compound	space group	system	theory	result
zinc-blende GaAs	-	+4.5% uniaxial strain along [001], other dimensions held	GFN1-xTB (tight binding)	E(ε) − E(0) 12.35 meV atom⁻¹; uniaxial stress σ (positive in tension) 3.556 GPa
HgBe3S2Se2	Pmm2	-0.8% biaxial strain in the (001) plane	SCAN+rVV10	E(ε) − E(0) 1.038 meV atom⁻¹; average in-plane normal stress (+ tensile, − compressive) -1.000 GPa
hexagonal CsSrCO3F	P-6m2	+1.5% biaxial strain in the (11-20) plane, other dimensions held	PBEsol+D3(BJ)	E(ε) − E(0) 1.625 meV atom⁻¹; average in-plane normal stress (+ tensile, − compressive) 1.712 GPa
Ba2LaZrO6	C2/m	-0.8% uniaxial strain along [010]	MACE-MPA-0 (machine-learned potential)	E(ε) − E(0) 0.352 meV atom⁻¹; uniaxial stress σ (positive in tension) -0.812 GPa